monoclinic Zr₂SeTe₃ (space group Pm, #6), two-dimensional structure, 1-layer-thick film by MS1 (remark: doubtful: it includes the strain energy of another functional's geometry) -> ΔEf -1.04 eV per atom